formula & space group & case & theory & remark & result \\
\hline
Zr2Ti3V3N4 & Pm & S substituting for N (next to 2 Ti and 4 V), 1 in 8 & r²SCAN & - & lattice constant a 5.270 Å; lattice constant b 3.033 Å; lattice constant c 9.680 Å; mean distance from the doped site to its 6 nearest neighbours 2.261 Å; change in volume per atom 3.549 % \\
Nb5Al3 & I4/mcm & (101) surface, 4.5 Å film & PBEsol & - & density of states within about 0.2 eV of the Fermi level 0.760 states/eV per atom \\
Ti-Ag-Cu-Al compound TiAgCuAl₉ & P4mm, No. 99 & Ga_Al (next to 8 Al, 2 Cu and 2 Ti), site fraction 1/36 & r²SCAN & - & substitution energy 0.14 eV \\
lanthanum rhodium cobalt boride La₂Rh₃Co₂B₄ & Fmmm, No. 69 & neutral Rh_La, 33-atom supercell, elemental reference states & r²SCAN & - & formation energy 1.73 eV \\
Hf₂Ta₃NbW₂Si₄ & Pm, No. 6 & - & PBEsol & - & volume 15.9 Å³/atom \\
palladium lead fluoride PdPbF₆ & R3̄m, No. 166 & Ni_Pd, site fraction 1/4 & HSE06 & - & calculated widest gap near the Fermi level 2.888 eV; calculated gap between filled and empty levels 2.888 eV \\
GeSb4S7 & P-3m1 & neutral S vacancy (site 3 of 4), 36-atom cell & rev-vdW-DF2 & - & mean outward shift of the defect site's first shell of neighbours -0.179 Å; largest shift of a host atom 0.185 Å \\
calcium silicide CaSi₂ & I4₁/amd, No. 141 & La_Ca, site fraction 1/10 & r²SCAN & - & density of states within about 0.4 eV of the Fermi level 0.258 states/eV per atom \\
Ti4AuZnC2 & P-6m2 & - & PET-OMAD-S (machine-learned potential) & - & elastic constant C44 50.04 GPa; Poisson's ratio (Hill average) 0.296; longitudinal speed of sound in a polycrystal 5.506 km/s; transverse speed of sound in a polycrystal 2.964 km/s; elastic Debye temperature 414.9 K \\
Sc-Au compound ScAu₅ & - & film, in (010) orientation,, about 8 Å thick, with platinum in place of the outermost gold & HSE06 & - & density of states within about 0.2 eV of the Fermi level 0.249 states/eV per atom \\
magnesium indium vanadium chloride MgInVCl₆ & P312, No. 149 & - & optB88-vdW & - & magnetic moment 0.22 μB/atom \\
strontium palladium arsenide Sr₃Pd₂As₃ & Cmcm, No. 63 & (110) slab, 8.1-Å-thick slab & r²SCAN+rVV10 & doubtful: it includes the strain energy of another functional's geometry & surface energy 1.13 J/m2 \\